Simulation summary

triclinic C10H2F4O2S [P-1], at p = 2 GPa / HSE06+D3(BJ) / lowest Γ-point phonon frequency excluding acoustic modes (imaginary reported as negative) 58.01 cm⁻¹
monoclinic Mo5Ag3 [C2/m] / PET-OMat-S (machine-learned potential) / lowest Γ-point phonon frequency excluding acoustic modes (imaginary reported as negative) 29.16 cm⁻¹
Y2MnS4 [Fd-3m] / PET-OMat-S (machine-learned potential) / lowest Γ-point phonon frequency excluding acoustic modes (imaginary reported as negative) 53.33 cm⁻¹
orthorhombic Cd3HgSe2Te2 [Amm2] / Stillinger-Weber (force field) / lowest Γ-point phonon frequency excluding acoustic modes (imaginary reported as negative) 54.16 cm⁻¹
cubic LiMgPtPb [F-43m] / MACE-MPA-0 (machine-learned potential) / lowest Γ-point phonon frequency excluding acoustic modes (imaginary reported as negative) 94.50 cm⁻¹
C38H40Cl6N6O2S2 [P-1], at 2 GPa / r2SCAN+D3(BJ) (remark: doubtful: the cell isn't fully relaxed) / lowest Γ-point phonon frequency excluding acoustic modes (imaginary reported as negative) 35.29 cm⁻¹
monoclinic C10F8 [P21/c], at p = 1 GPa / r2SCAN+D3(BJ) / lowest Γ-point phonon frequency excluding acoustic modes (imaginary reported as negative) 37.93 cm⁻¹
rhombohedral HoCsSe2 [R-3m] / PET-OMat-S (machine-learned potential) / lowest Γ-point phonon frequency excluding acoustic modes (imaginary reported as negative) 50.11 cm⁻¹